Calculated properties

[r2SCAN] In4P2AsSb (Pm): mean In–neighbor distance (4 nearest neighbors) = 2.654 Å
[PBE] YInScAlN₄ (Cm): mean In–neighbor distance (4 nearest neighbors) = 2.178 Å, mean Y–neighbor distance (4 nearest neighbors) = 2.216 Å
[PBE] ordered In₀.₅Ga₀.₂₅Al₀.₂₅N (Pm): mean In–neighbor distance (4 nearest neighbors) = 2.161 Å
[PBE] ordered In₀.₅Ga₀.₂₅Al₀.₂₅P₀.₇₅As₀.₂₅ (Cm): mean In–neighbor distance (4 nearest neighbors) = 2.566 Å
[PBE] ordered In₀.₇₅Al₀.₂₅N (Pm): mean In–neighbor distance (4 nearest neighbors) = 2.175 Å
[r2SCAN] In3GaAl2As6 (Pm): mean In–neighbor distance (4 nearest neighbors) = 2.611 Å, mean Ga–neighbor distance (4 nearest neighbors) = 2.504 Å
[PBEsol] In₅GaP₃As₃ (Cm): mean In–neighbor distance (4 nearest neighbors) = 2.580 Å, mean Ga–neighbor distance (4 nearest neighbors) = 2.465 Å
[PBEsol] ordered In₀.₇₅Ga₀.₂₅P₀.₂₅As₀.₇₅ (Pm): mean In–neighbor distance (4 nearest neighbors) = 2.603 Å